crystal	system	method	min. Hirshfeld spin pop., single NMe2 ligand	maximum Hirshfeld spin population on a single dimethylamido ligand
gaseous Zr(NCO)(NMe2)3⁺	doublet, cation of: tris(dimethylamido)(isocyanato)zirconium	ωB97X-D3(BJ)	0.02	0.91